First-principles data

Q: What does MACE-MPA-0+D3(BJ) (machine-learned potential) give for 3R-molybdenum disulfide (biaxial ε∥ = +2.25%, (0001) plane)?
A: The lowest Γ-point phonon frequency excluding acoustic modes (imaginary reported as negative) is 276.9 cm^-1.